unsaturated bond on a C atom bonded to three Si atoms, close to the interface of SiO2 on the polar faces of 4H-SiC, model 2, 0.8 Å into the 4H-SiC from interface 2, the C face, (000-1), of 4H-SiC against SiO2, total charge 0, reaction: C• + H2 → C-H + H
functional: HSE06 + transition-state theory with a kT/h prefactor
remark: one path at one site in one model; this method missed its lab check
log10 of the ZPE-corrected forward rate constant in s⁻¹ at 125 °C: 9.0
log10 of the ZPE-corrected forward rate constant in s⁻¹ at 400 °C: 10.8
log10 kr (s⁻¹, ZPE-corrected, T = 125 °C): 8.3
log10 kr (s⁻¹, ZPE-corrected, T = 400 °C): 10.4